At the r2SCAN meta-GGA level, a Zn atom (bonded to 4 O at 1.93 to 2.07 Å) in amorphous InGaZnO4 quenched at 270 K/ps (undefected host, quenched structure no. 1) (remark: such values missed their lab check; a learned potential made the glass) shows a zinc-67 quadrupolar coupling C_Q of 20.9 MHz and an asymmetry parameter of the nuclear quadrupole interaction of 0.56.